Calculated properties

| compound | space group | method | formation energy [eV per atom] |
|---|---|---|---|
| monoclinic ScTiSi2 | P21/m | r²SCAN | -0.78 |
| orthorhombic SrAlO(BO3) | P212121 | r²SCAN | -3.11 |
| monoclinic CuFe2CrS5 | P21/m | r²SCAN | -0.66 |
| rhombohedral SrSiF6 | R-3m | r²SCAN+rVV10 | -3.86 |
| trigonal Mn2CH2 | P-3m1 | r²SCAN | 0.02 |
| tetragonal ordered MgTe0.5S0.5 | I-42d | HSEsol | -1.27 |
| SrGaO(BO3) | P-6 | r²SCAN | -2.66 |
| SiPH6I | Cm | r²SCAN+D4 | -0.09 |
| cubic CaSn3Se4 | Pm-3m | r²SCAN+rVV10 | -0.92 |
| monoclinic CeTa2O6 | C2/m | PBE | -2.93 |
| Na2CuFe3O8 | C2/m | r²SCAN | -1.43 |
| monoclinic BiHgO2I | C2/c | r²SCAN+rVV10 | -0.84 |